Calculated properties

1. bare (1̄11) surface of monoclinic HfO₂, Ti atom (in Cl3Ti; bonded to 3 Cl, and to 2 O of the surface) of the adsorbed product of the step TiCl3* → TiCl2* + Cl* (earlier: TiCl4 dissociates at its bond to Cl), surface coverage 0.76 nm⁻²: r2SCAN on r2SCAN+rVV10 geometries (remark: the product may have lower forms) ground-state q_Bader(Ti) 2.12 e
2. bare TiN(100), surface Ti atom (bonded to 5 N and H; 0.1 Å below the adsorbate-free surface's top heavy atom; one of 2 alike) beside intact adsorbed SiH2, coverage 0.86 per nm²: r2SCAN on r2SCAN+rVV10 geometries ground-state q_Bader(Ti) 1.81 e, QTAIM charge of Ti in the presence of the core hole, including the hole's charge 1.43 e
3. hydroxylated anatase TiO₂(001) surface (4.7 terminal OH/nm²), surface Ti atom (bonded to 5 O, and to Cl of the adsorbate; 1.6 Å below the adsorbate-free surface's top heavy atom; one of 3 alike) beside intact adsorbed HfCl4, surface coverage 0.78 nm⁻²: r2SCAN on r2SCAN+rVV10 geometries (remark: the real surface's full reconstruction is left out) ground-state q_Bader(Ti) 2.31 e, QTAIM charge of Ti in the presence of the core hole, including the hole's charge 2.10 e, highest minus lowest initial-state Ti 2p3/2 core-level shift (CLS) among like atoms 0.37 eV